Calculated properties

compound  space group  case  functional  remark  top optical phonon [cm-1]
Ag<sub>4</sub>S<sub>3</sub>O<sub>3</sub>  P1, #1  -  GGA-PBEsol  without LO-TO splitting  519
HfCuNi<sub>3</sub>Zn  R3m, #160  -  HSE  without LO-TO splitting  378
KYSTe  R3m, #160  -  PET-MAD-S 1.6 (machine-learned potential)  without LO-TO splitting  244
ZnHgSe<sub>2</sub>  Cm, #8  -1% uniaxial deformation along [001]  GGA-PBEsol  without LO-TO splitting  211
InAlPSb  P222<sub>1</sub>, #17  -  HSEsol  without LO-TO splitting  381
MnCo2Ge  Fm-3m  at 7.5 GPa  HSE  without LO-TO splitting  299
In5N4Sb  R3m  -  r²SCAN  without LO-TO splitting  597
RhCu<sub>2</sub>Ga  P4/mmm, #123  +3% [110] uniaxial strain, lateral dimensions fixed  HSE  without LO-TO splitting  224
Ba<sub>2</sub>Ge  Fm-3m, #225  -  r²SCAN  without LO-TO splitting  106
InGaPBi  P3m1, #156  -  HSE  without LO-TO splitting  324
SrBaSi  P42/mmc  -  GGA-PBEsol  without LO-TO splitting  207
VRhGe  F-43m, #216  -  optB86b-vdW  without LO-TO splitting  252